Computed values

compound & space group & functional & result \\
\hline
La$_{3}$Sc$_{2}$P$_{4}$As & Immm, #71 & r2SCAN & volume 24.8 Å³ per atom \\
Li$_{4}$CuNBrCl & Imm2, #44 & HSE06 & calculated band gap 2.42 eV \\
Mg$_{2}$Al$_{2}$S$_{2}$Se$_{3}$ & P$\bar{3}$m1, #164 & rVV10 & bulk modulus 42 GPa \\
Cu2Si & Fm-3m & PBEsol & elastic constant C44 47.41 GPa; Poisson's ratio (Hill average) 0.376; longitudinal speed of sound in a polycrystal 5.357 km/s; transverse speed of sound in a polycrystal 2.391 km/s; elastic Debye temperature 336.8 K \\